{"compound": "β-Y2Si2O7", "space_group": "C2/m", "system": "Sr substituting for Y, 1 in 6", "method": "PET-OMat-S (machine-learned potential)", "energy of substitution [eV]": 3.40}
{"compound": "orthorhombic Ca5SbSn2", "space_group": "Fmmm", "system": "In atom occupying a Sn lattice site, substitution level 1/8", "method": "HSE06", "energy of substitution [eV]": 0.86}
{"compound": "trigonal Hf2S8SnTa", "space_group": "P3m1", "system": "La atom occupying a Hf lattice site (site 2 of 2), substitution level 1/8", "method": "r²SCAN", "remark": "doubtful: it includes the strain energy of another functional's geometry", "energy of substitution [eV]": 1.86}
{"compound": "Co2NiCuAl4", "space_group": "Pmm2", "system": "Rh substituting for Co (site 1 of 2), 1 in 8", "method": "HSE06", "energy of substitution [eV]": -1.85}